{"formula": "MgAl2SnN4", "sg": "P-421c", "xc": "r2SCAN meta-GGA", "E_form [eV/atom]": -1.0}
{"formula": "TlSr2RhNb2O9", "sg": "P-3m1", "xc": "r2SCAN meta-GGA", "E_form [eV/atom]": -2.5}
{"formula": "Hf2KSe4", "sg": "Pnma", "xc": "r2SCAN+rVV10", "E_form [eV/atom]": -1.5}
{"formula": "TaSrK2O4F", "sg": "Pnma", "xc": "r2SCAN meta-GGA", "E_form [eV/atom]": -3.0}
{"formula": "Pb2(BF4)F3", "sg": "P-1", "xc": "r2SCAN+rVV10", "E_form [eV/atom]": -2.8}
{"formula": "Pd2Os2TiHf2", "sg": "I4/mmm", "xc": "r2SCAN meta-GGA", "E_form [eV/atom]": -0.7}
{"formula": "Ga6Ba4O13", "sg": "I-43m", "xc": "r2SCAN meta-GGA", "E_form [eV/atom]": -2.4}
{"formula": "W23Sn3Bi3", "sg": "P4mm", "xc": "r2SCAN+rVV10", "E_form [eV/atom]": 0.1}
{"formula": "Pt6NiCoMn8", "sg": "Fmm2", "xc": "r2SCAN meta-GGA", "E_form [eV/atom]": -0.6}
{"formula": "Si9O4N7", "sg": "P21", "xc": "r2SCAN meta-GGA", "E_form [eV/atom]": -1.7}
{"formula": "Sn6Cu3Ir8Zr7Sc3Li4Sb4", "sg": "Pm", "xc": "r2SCAN meta-GGA", "E_form [eV/atom]": -0.8}
{"formula": "MgAl2SnP4", "sg": "Pc", "xc": "r2SCAN meta-GGA", "E_form [eV/atom]": -0.6}
{"formula": "SrTeO4", "sg": "Pbcn", "xc": "r2SCAN meta-GGA", "E_form [eV/atom]": -2.0}
{"formula": "Li3As4O12", "sg": "P-1", "xc": "r2SCAN+rVV10", "E_form [eV/atom]": -1.5}
{"formula": "CsIn2GaSb2Te2", "sg": "I-4m2", "xc": "r2SCAN+rVV10", "E_form [eV/atom]": -0.5}
{"formula": "NiHf11O24", "sg": "P-1", "xc": "r2SCAN meta-GGA", "E_form [eV/atom]": -3.5}
{"formula": "SnSe2", "sg": "Pnma", "xc": "r2SCAN+rVV10", "E_form [eV/atom]": -0.4, "experiment": "SnSe2 (P-3m1): formation enthalpy = -125 kJ/mol (298 K)"}
{"formula": "BaMgBeAl2N4", "sg": "I4/m", "xc": "r2SCAN meta-GGA", "E_form [eV/atom]": -1.2}
{"formula": "Ni3Co2Te", "sg": "P63/m", "xc": "r2SCAN meta-GGA", "E_form [eV/atom]": 0.0}
{"formula": "Ti4RuO10", "sg": "P42/mnm", "xc": "r2SCAN meta-GGA", "E_form [eV/atom]": -2.9}
{"formula": "Be3Sc2C3", "sg": "P63/mcm", "xc": "r2SCAN meta-GGA", "E_form [eV/atom]": -0.3}
{"formula": "V3Ca5LiO9", "sg": "C2/m", "xc": "HSE06 hybrid DFT", "E_form [eV/atom]": -2.7}
{"formula": "Zn23AgO24", "sg": "C2/m", "xc": "r2SCANh", "E_form [eV/atom]": -1.5}
{"formula": "Sc4SbAs3", "sg": "Pmm2", "case": "no spin", "xc": "r2SCAN+rVV10", "E_form [eV/atom]": -1.2}
{"formula": "Zr2Rb3I7", "sg": "P2/m", "xc": "r2SCAN+rVV10", "E_form [eV/atom]": -1.4}
{"formula": "OsFe", "sg": "Pm-3m", "xc": "r2SCAN meta-GGA", "E_form [eV/atom]": 0.1}
{"formula": "VTa3C4", "sg": "Pm-3m", "xc": "GGA-PBEsol", "E_form [eV/atom]": -0.6}
{"formula": "InReFe2", "sg": "Cmcm", "xc": "r2SCAN meta-GGA", "E_form [eV/atom]": 0.0}
{"formula": "NbO5P", "sg": "Pna21", "xc": "r2SCAN meta-GGA", "E_form [eV/atom]": -2.7}
{"formula": "Ta4Pb3O13", "sg": "R3m", "xc": "r2SCAN meta-GGA", "E_form [eV/atom]": -2.6}
{"formula": "Ti2Hf4CsSi10Te2", "sg": "Pmm2", "xc": "r2SCAN+rVV10", "E_form [eV/atom]": -0.7}
{"formula": "La3Ga2Se7", "sg": "P21", "xc": "r2SCAN+rVV10", "E_form [eV/atom]": -1.7}